DFT-r2SCAN gives the (051) surface of Sc7Ge2Te2 [Imm2] an E_surf of 0.9 J/m^2.
DFT-r2SCAN gives Fe₂BeSi [Fm-3m, No. 225] (without spin polarization) a heat of formation of -0.1 eV per atom.
a learned potential, harmonic, on a structure that the potential relaxed and DFT didn't gives Cu₃CdNi₄V₁₆O₄₈ [C2, No. 5] (element: Cd) a lowest Γ-point optical phonon frequency from a machine-learned potential (negative if imaginary) of 15 1/cm, a maximum phonon frequency at Γ from a machine-learned interatomic potential (no NAC) of 1030 1/cm, a minimum phonon frequency over cell-doubling q-points with a machine-learned interatomic potential (negative values denote imaginary frequencies) of 31 1/cm, a largest imaginary phonon frequency from a machine-learning potential (given as negative, 0 if none) of 0 1/cm, a maximum phonon frequency (machine-learning potential) of 1041 1/cm and an average phonon frequency from a machine-learning interatomic potential of 396 1/cm.
vdW-DF3-opt2 predicts that Al(SH)S [Cmc21] has a heat of formation of -0.8 eV per atom.
DFT-r2SCAN gives Lu₃Pd₂Ga₉ [Immm, No. 71] a G of 54 GPa and a Young's modulus E of 138 GPa.
r²SCAN+rVV10 predicts that ZrBe₂ [P6/mmm, No. 191] has a magnetization M of 0.0 Bohr magnetons per atom.
DFT-PBEsol gives NiCu₂(01-12) [P-3m1, No. 164] (without spin polarization) a work function of 4.8 eV.
DFT-r2SCAN predicts that an interstitial nitrogen atom in FeCo₂B [Pnma, No. 62] has a binding energy of a single interstitial N atom of -1.57 eV, a relaxation volume of one N interstitial of 5.2 Å3 and a total magnetic moment of the cell with one extra N atom relative to the pristine cell of -2.8 Bohr magnetons.
DFT-r2SCAN predicts that Na₂Pt₃B(110) [P4₃32, No. 212] has an E_surf of 0.8 J/m^2.
DFT-r2SCAN predicts that TeSeO₄(001) [Ima2, No. 46] has an E_surf of 0.4 J/m^2.
r²SCAN+rVV10 gives Ag₂CdSiTe₂Se₂ [C2, No. 5] a ρ_calc of 5.68 g/cc, an energy relative to competing phases of 57 meV per atom and a cohesive energy Ec of 3.15 eV per atom.
DFT-r2SCAN gives V₆CoPd [P4/mmm, No. 123] a V/N of 13 Å³/atom.
DFT-r2SCAN gives Pt₅SnSi(112) [P4/mmm, No. 123] an adsorption energy of intact H₂O (r²SCAN) of -0.37 eV.
DFT-r2SCAN gives Nb₅W₃ [R3m, No. 160] a V/N of 17 Å³/atom.
DFT-HSE06 gives wolframite-type ScNbO4 [P2/c] (remark: without LO-TO splitting) a maximum zone-center phonon frequency (no LO-TO splitting) of 837 1/cm.
r²SCAN+rVV10 predicts that BiAsSe3 [R3m] has a V/N of 26 Å³/atom.
r²SCAN+rVV10 predicts that rhombohedral double perovskite Ba₂BiSbO₆(10-14) has a VBM depth below vacuum of 5.5 eV.
DFT-r2SCAN predicts that Th6Mn23-type Hf₆Co₂₃ has a heat of formation of -0.2 eV per atom.
DFT-r2SCAN gives Lu₁₂TaSb₃O₂₈(101) [C2/m, No. 12] an E_surf of 1.1 J/m^2.
DFT-r2SCAN gives CePd₃As₂ [C2/m, No. 12] a heat of formation of -0.9 eV per atom.
DFT-r2SCAN gives La₄Ru [I4₁/amd, No. 141] a heat of formation of -0.2 eV per atom.
r²SCAN+rVV10, averaged at 300 K gives thortveitite (scandium disilicate) an average effective mass of holes of 3.72 mₑ.
DFT-r2SCAN predicts that the (100) surface of AgV2O6 [P-1] has an E_surf of 0.6 J/m^2.
band alignment in G0W0 (on r²SCAN's bands) predicts that BiInSe₃(010) [Ama2, No. 40] has a G₀W₀ ionisation potential (IP) of 6.68 eV and an E_vac − E_CBM (G0W0, most stable face) of 4.73 eV.
r²SCAN+rVV10 gives PbGe₃Se₄ [Pmn2₁, No. 31] a ρ_calc of 6.16 g/cc and a cohesive energy Ec of 3.58 eV per atom.
DFT-r2SCAN gives Ti₄NbC₄ [C2/m, No. 12] a ρ_calc of 5.30 g/cc, an energy relative to competing phases of 0 meV per atom, a cohesive energy Ec of 7.10 eV per atom and an electronic DOS g(EF) of 0.30 per eV per atom.
RPBE predicts that Mn₃CrS₆(11-26) [R-3, No. 148] has a hydrogen adsorption energy calculated with the RPBE functional of 0.10 eV.
r²SCAN+rVV10 predicts that BaAu₄Bi₁₂ [Im-3, No. 204] has a ρ_calc of 10.86 g/cc, an energy relative to competing phases of 41 meV per atom, a cohesive energy Ec of 2.95 eV per atom and an electronic DOS g(EF) of 0.38 per eV per atom.
HSE06+D3 gives CuIn2AsTe2 [I-4m2] a V/N of 28 Å³/atom.
DFT-r2SCAN predicts that Y₄PbS₂(012) [Cmcm, No. 63] has an E_surf of 1.0 J/m^2.
DFT-r2SCAN gives Pd₃₂N [Pm-3m, No. 221] (without spin polarization) a ρ_calc of 11.67 g/cc, a cohesive energy Ec of 4.07 eV per atom and an electronic DOS g(EF) of 1.782 per eV per atom.
the study of doping limits (r²SCAN, against HSE06's band edges) gives Li2BaSiTe4 [I-42m] an E_CBM − E_pin for n-type doping of 0.167 eV and a p-type doping limit above the VBM of -0.24 eV.